Simulation summary

crystal, system, theory, remark, total in-plane IR intensity per cell (both components added) [km/mol]
"hydroxylated α-cristobalite SiO₂(101) (single silanols, 4.9 OH/nm²)", "band of the O-H stretch of weakly hydrogen-bonded OH bonded to Si (the higher in wavenumber of 2 such; 2 modes per cell) at the reacting site before the step O-SiMe3* + HfCl4 → O-HfCl3* + SiMe3Cl (earlier: SiMe3(NMe2) binds at O-H and loses NMe2 as HNMe2), 1.6 nm² cell", GGA-PBEsol, "not checked against measurements; rough, from few k-points", 880